Computed values

HISS predicts that In<sub>4</sub>Au<sub>3</sub> (space group C2/m, #12) has a N(E) within ~0.4 eV of E<sub>F</sub> of 0.301 states/eV per atom.
HSE12 predicts that Al substituting for Co in Sr2CoO2Cl2 (space group I4/mmm) (1 in 5) (remark: doubtful: the run may have ended in a false, metastable or unconverged electronic or spin state) has a N(E) within ~0.4 eV of E<sub>F</sub> of 0.051 states/eV per atom.